* AuGa2 (Fm-3m), (111) surface, 14.1 Å film: DFT-PBE work function Φ 4.28 eV
* Fe2Co4Ni (C2/m): MEAM (force field) (remark: without LO-TO splitting) highest-frequency Γ mode without LO–TO splitting 371 cm^-1
* Ga₂InAsP₂ (P4mm, tetragonal): DFT-r2SCAN (remark: doubtful: it includes the strain energy of another functional's geometry) formation energy -0.03 eV per atom
* Sc2SeTe2, sheet: LAK (remark: doubtful) conduction band minimum below the vacuum level 4.64 eV
* NbTaLa₂O₈ (P2, monoclinic), neutral native Ta interstitial (Taᵢ), 24-atom cell: mBJ total magnetization of the cell 1 Bohr magnetons, maximum local spin moment 0.539 Bohr magnetons
* Ba2Sn (Pnma), (010) surface, 5.5 Å film: WC valence band maximum below the vacuum level 1.82 eV
* lanthanum oxytelluride(101) (I4/mmm, tetragonal), 11.8 Å film: SevenNet-l3i5 (machine-learned potential) surface formation energy 0.65 J/m²
* phenacite-type germanium(IV) nitride(0001), 4.7 Å film: DFT-PBEsol (remark: doubtful: it includes the strain energy of another functional's geometry) surface formation energy 2.18 J/m²